compound & symmetry & system & experiment & method & result \\
\hline
BiAg2NaO4 & No. 13 & - & - & DFT (r2SCAN) & magnetic moment per atom 0.00 μB/atom \\
NbThN3 & No. 221 & - & - & DFT (r2SCAN) & formation energy from the elements -1.34 eV per atom \\
KNO2 & No. 44 & - & KNO2 (monoclinic, Cm): density = 1.915 g/cm³ & DFT (r2SCAN) & density 1.86 g/cm³ \\
Pd5InAl & P4/mmm & - & - & DFT (PBEsol) & intrinsic (phonon-limited) resistivity along the easy transport direction at room temperature 7.41 μΩ·cm; ratio of the largest to the smallest principal resistivity 1.05; phonon contribution to the electrical resistivity at 77 K (Ziman formula) 1.45 μΩ·cm; temperature coefficient of the phonon-limited resistivity at room temperature 0.35 % per K; τ_Drude(300 K) 20.3 fs; ħω_p (PBEsol) 5.65 eV \\
Ni4YbSi & No. 65 & - & - & DFT (r2SCAN) & volume 13.2 Å3/atom \\
Th5SiSb3 & No. 193 & - & - & r2SCAN+rVV10 & calculated band gap 0.00 eV \\
RuAs2O6 & No. 162 & temperature: 300 & - & Boltzmann equation in r2SCAN & orientationally averaged κ_lat at room temperature from r2SCAN 32.9 W m-1 K-1; lowest directional κL at room temperature (r2SCAN, phonon BTE) 28.38 W m-1 K-1; max/min LTC anisotropy at room temperature (DFT-r2SCAN + BTE) 1.24; ⟨Γ/ω⟩ (phonon BTE, r2SCAN, 300 K) 0.6 %; relative coherence contribution to the lattice thermal conductivity at room temperature (BTE, r2SCAN) 1 % \\
SrPbGeS4 & Ama2 & - & - & DFT (PBEsol) & calculated min. direct gap 1.94 eV \\
ZnAl2 & P-3m1 & - & - & DFT (r2SCAN) & density 4.26 g/cm³; decomposition energy ΔEd (compound minus competing phases) 26 meV atom⁻¹; cohesive energy 2.86 eV per atom; DOS at the Fermi level 0.33 per eV per atom \\
HgZrTeO6 & P312 & - & - & DFT (r2SCAN) & volume 13.6 Å3/atom \\
YInB2O6 & No. 148 & - & - & r2SCAN+rVV10 & calculated band gap 4.72 eV \\
Na5H5B6O14 & P-1 & - & - & hybrid DFT (HSE06) & calculated min. direct gap 6.09 eV; density 2.24 g/cm³; decomposition energy ΔEd (compound minus competing phases) 62 meV atom⁻¹ \\
Ru2KP2 & No. 139 & - & - & DFT (r2SCAN) & volume 20.2 Å3/atom \\
Bi2CsClF6 & No. 164 & - & - & r2SCAN+rVV10 & formation energy from the elements -2.56 eV per atom \\
shandite-type In2Rh3S2 & - & - & - & phonons alone in r2SCAN, at 300 K & r2SCAN electron mean free path at room temperature 3.8 nm \\
Bi2ClF & No. 12 & - & - & optB86b-vdW & volume 25.8 Å3/atom \\
NaBa4Nb3O12 & R3m & - & - & DFT (r2SCAN) & density 5.91 g/cm³; decomposition energy ΔEd (compound minus competing phases) -10 meV atom⁻¹; cohesive energy 6.23 eV per atom \\
cubic ZrN & - & - & - & derived from VASP (r2SCAN) and from harmonic phonons (PBEsol) & harmonic volumetric specific heat at 298 K calculated with PBEsol 2.70 MJ/(m³·K) \\
NiLaNH & No. 47 & - & - & DFT (r2SCAN) & density 7.00 g/cm³; cohesive energy 4.69 eV per atom; DOS at the Fermi level 0.439 per eV per atom \\
Ti2O3 & No. 71 & - & - & r2SCAN+rVV10 & lowest plasma energy ħω_p over all polarisations 3.44 eV; solar absorption efficiency of a flat surface 44 %; plasmonic FOM (−Re ε/Im ε) at 633 nm 0.08; optical reflectivity at a wavelength of 633 nm 51 %; reflectivity difference ΔR between polarisations at λ = 633 nm 70 points; visible light transmittance of a film 10 nm thick 53 % \\
BiY3O6 & No. 206 & - & - & DFT (r2SCAN) & formation energy from the elements -3.19 eV per atom \\
CdLuCCl & No. 164 & - & - & r2SCAN+rVV10 & density 7.48 g/cm³; decomposition energy ΔEd (compound minus competing phases) 342 meV atom⁻¹; cohesive energy 4.57 eV per atom \\
orthorhombic SnSrO3 & No. 62 & - & - & r2SCAN+rVV10 & formation energy from the elements -2.57 eV per atom \\
PdBaF4 & No. 140 & - & - & DFT (r2SCAN) & compression modulus 62 GPa \\
ScKO2 & No. 166 & - & - & an independent-particle absorption spectrum (r2SCAN+rVV10, shifted to HSE06's gap) & birefringence value (Δn) at λ = 589 nm 0.087; refractive index at 589 nm 1.88; calculated energy of the absorption threshold above the fundamental gap 0.53 eV \\
cubic ZrCs2I6 & - & element: Cs & - & r2SCAN+rVV10, harmonic & lowest Γ-point optical phonon frequency (r2SCAN, negative if imaginary) 17 cm^-1; ω_max(Γ) (r2SCAN, no LO-TO splitting) 183 cm^-1; r2SCAN minimum phonon frequency ω_min over cell-doubling modes (< 0 if imaginary) 19 cm^-1; most negative vibrational frequency with the r2SCAN meta-GGA (0 if all frequencies are real) 0 cm^-1; max. phonon freq. (r2SCAN) 210 cm^-1; r²SCAN mean phonon frequency 73 cm^-1 \\
AuRbCl3 & No. 12 & - & - & hybrid DFT (HSE06) & calculated band gap 0.87 eV \\
Mn2Ba2Sb2O & No. 194 & - & - & r2SCAN+rVV10 & electron effective mass m* 0.50 m0 \\
Mg2Y & No. 227 & - & - & linear response in PBEsol & EPC constant λ 0.50 \\
HfTiO4 & Cmm2 & - & - & DFT (r2SCAN) & maximum electromechanical coupling coefficient k_t² 11.2 %; piezoelectric charge coefficient d33 along the direction of its maximum 12.4 pC/N; maximum longitudinal piezoelectric constant e33 3.27 C/m²; largest transverse piezoelectric stress coefficient e31,f of a film clamped in plane 2.75 C/m²; g33,max 39.2 mV m/N; largest ratio of the squared effective piezoelectric coefficient e31,f to the absolute permittivity 27.4 GPa \\
VCaNaO4 & No. 63 & - & - & DFT (PBEsol) & calculated min. direct gap 3.68 eV \\
Zn2MgAs2 & No. 164 & - & - & hybrid DFT (HSE06) & volume 19.2 Å3/atom \\